First-principles data

1. titanium mononitride: GGA-PBEsol density of states within about 0.2 eV of the Fermi energy 0.419 states/eV per atom, mean Fermi speed 7.124 10⁵ m/s
2. (110)-oriented B2 WMo surface (Pm-3m), thickness t = 13.3 Å: r²SCAN ⟨dNN⟩ 2.686 Å, slab thickness d between the centres of the outermost atoms 11.05 Å, minimum interatomic distance 2.647 Å
3. Ru3Rh2NiAl6 (C2/m), V_Al^{0} (next to 2 Ni, 2 Rh and 4 Ru), 24-atom supercell: GGA-PBE density of states within about 0.4 eV of the Fermi energy 0.448 states/eV per atom
4. Sn2SiGe3 (Cmc21): r²SCAN alloy formation enthalpy from the P63mc parent compounds SiGe and SnGe 9.427 meV per atom